First-principles data

[MACE-MPA-0 (machine-learned potential)] Ti8Ge (space group I4/mmm, No. 139), -1% [110] uniaxial strain (remark: doubtful: it relaxed to a cell whose proportions differ from the given one's by over 8%): E_strain = 0.321 meV per atom, uniaxial normal stress (compression negative) = -0.590 GPa
[PET-MAD-S 1.6 (machine-learned potential)] ordered Cd0.25Hg0.25Zn0.5S (space group I-42m, No. 121), -2% [001] uniaxial strain: E_strain = 0.960 meV per atom, uniaxial normal stress (compression negative) = -0.687 GPa
[MACE-MPA-0 (machine-learned potential)] W2AlC (space group P63/mmc), +1.12% shear strain between [11-20] and [0001]: E_strain = 0.679 meV per atom, shear stress σs = 1.461 GPa
[r2SCAN] Al2Te3 (space group I4_1md, No. 109), +1.2% [110] uniaxial strain: E_strain = 0.287 meV per atom, uniaxial normal stress (compression negative) = 0.227 GPa
[PBEsol] InF3 (space group R-3c, No. 167), (0001) in-plane biaxial strain of -0.75%: E_strain = 0.451 meV per atom, direction-averaged in-plane stress σip (positive for tension) = -0.129 GPa
[PBEsol] SrMgSn2Se4 (space group Cmmm, No. 65), (100) in-plane biaxial strain of +3%: E_strain = 13.93 meV per atom, direction-averaged in-plane stress σip (positive for tension) = 2.768 GPa
[r²SCAN+D3(BJ)] PdAu2F5 (space group C2/m), +1% uniaxial strain along [100]: E_strain = 0.520 meV per atom, uniaxial normal stress (compression negative) = 1.205 GPa
[r2SCAN] Ba2IrAu (space group R3m, No. 160), +2.4% (0001) biaxial strain, out-of-plane dimension fixed (remark: doubtful): E_strain = 11.59 meV per atom
[WC] BaSi2 (space group P4332), +1.5% biaxial strain in the (001) plane: E_strain = 3.138 meV per atom, direction-averaged in-plane stress σip (positive for tension) = 1.332 GPa
[MACE-MPA-0+D3(BJ) (machine-learned potential)] ZnAl4As4S (space group R3m, No. 160), (0001) in-plane biaxial strain of -3.6%: E_strain = 29.23 meV per atom, direction-averaged in-plane stress σip (positive for tension) = -6.031 GPa
[PET-OMAD-S (machine-learned potential)] Ti2GaC MAX phase, -2.4% [0001] uniaxial strain: E_strain = 5.447 meV per atom, uniaxial normal stress (compression negative) = -5.433 GPa
[MACE-MPA-0 (machine-learned potential)] Zr8Co3Cu (space group C222, No. 21), (010) in-plane biaxial strain of -1%: E_strain = 1.411 meV per atom, direction-averaged in-plane stress σip (positive for tension) = -1.201 GPa
[MACE-MPA-0 (machine-learned potential)] NiCu9 (space group Cm, No. 8), -2% [001] uniaxial strain: E_strain = 1.686 meV per atom, uniaxial normal stress (compression negative) = -2.202 GPa
[optB86b-vdW] kawazulite (Bi2Te2Se), [11-20] axis strained by +4.5%, remaining dimensions unchanged: E_strain = 13.88 meV per atom, uniaxial normal stress (compression negative) = 2.909 GPa
[LDA] scheelite-type CaMoO4 (space group I41/a), +2% biaxial strain in the (001) plane, other dimensions held: E_strain = 7.048 meV per atom, direction-averaged in-plane stress σip (positive for tension) = 4.347 GPa
[r2SCAN] CsInMo2O8 (space group P-3m1, No. 164), +2.4% [11-20] uniaxial strain: E_strain = 2.021 meV per atom, uniaxial normal stress (compression negative) = 1.438 GPa
[PBEsol] Sr3MoO6 (space group P2_1/c, No. 14), (100) in-plane biaxial strain of +2%: E_strain = 5.457 meV per atom, direction-averaged in-plane stress σip (positive for tension) = 3.272 GPa
[CHGNet 0.3.0 (machine-learned potential)] ZrB12 (space group Fm-3m, No. 225), (111) in-plane biaxial strain of -1.2%: E_strain = 2.669 meV per atom, direction-averaged in-plane stress σip (positive for tension) = -4.801 GPa
[r2SCAN] LuBiC3N6 (space group R3, No. 146), (0001) in-plane biaxial strain of +1%: E_strain = 0.530 meV per atom, direction-averaged in-plane stress σip (positive for tension) = 0.848 GPa
[PET-OMat-S (machine-learned potential)] HfPd2In (space group P4/mmm, No. 123), [100] axis strained by +1.5%, remaining dimensions unchanged: E_strain = 1.746 meV per atom, uniaxial normal stress (compression negative) = 1.978 GPa
[PET-OMat-S (machine-learned potential)] Fe5Co2Ni (space group R3m, No. 160), (0001) in-plane biaxial strain of +3.6%: E_strain = 32.67 meV per atom, direction-averaged in-plane stress σip (positive for tension) = 12.13 GPa
[CHGNet 0.3.0 (machine-learned potential)] NbW6Al (space group P4/mmm, No. 123), (001) in-plane biaxial strain of +0.8%: E_strain = 0.875 meV per atom, direction-averaged in-plane stress σip (positive for tension) = 1.058 GPa
[PET-OMat-S (machine-learned potential)] Cr3WTi2C6 (space group C2/m, No. 12), -4.5% [010] uniaxial strain: E_strain = 24.52 meV per atom, uniaxial normal stress (compression negative) = -18.70 GPa
[PET-MAD-S 1.6 (machine-learned potential)] Mg3Y3RhCuZn (space group P-62c, No. 190), strained +2.25% in shear between [1-100] and [11-20]: E_strain = 0.937 meV per atom, shear stress σs = 0.604 GPa
[r2SCAN] Au4Cu3In (space group I4/mmm, No. 139), +0.8% [100] uniaxial strain (remark: doubtful): E_strain = -0.099 meV per atom
[PET-MAD-S 1.6 (machine-learned potential)] hexagonal Ni3N, -3% [11-20] uniaxial strain: E_strain = 5.230 meV per atom, uniaxial normal stress (compression negative) = -5.755 GPa
[r²SCAN+D3(BJ)+SOC] orthorhombic In2W3O12, (001) in-plane biaxial strain of +1.5%: E_strain = 1.631 meV per atom, direction-averaged in-plane stress σip (positive for tension) = 0.950 GPa
[PBEsol] Hg6TeS3Se2, sheet, +0.8% biaxial strain in its plane: E_strain = 0.419 meV per atom, average in-plane stress (tensile positive) = 0.342 N/m
[PBEsol] La2Y3LuO9 (space group P3m1, No. 156), +1.6% (10-10) biaxial strain, out-of-plane dimension fixed: E_strain = 5.829 meV per atom, direction-averaged in-plane stress σip (positive for tension) = 4.356 GPa
[PBEsol] anatase TiO2 (space group I41/amd), -2% biaxial strain in the (001) plane: E_strain = 7.882 meV per atom, direction-averaged in-plane stress σip (positive for tension) = -5.378 GPa
[r2SCAN] Mg3Ni2PdGa3 (space group P-6, No. 174), +2% [11-20] uniaxial strain (remark: doubtful): E_strain = 2.186 meV per atom
[Tersoff (force field)] β-BeO, (100) in-plane biaxial strain of +1% (remark: doubtful: the cell isn't fully relaxed): E_strain = 2.356 meV per atom, direction-averaged in-plane stress σip (positive for tension) = 4.286 GPa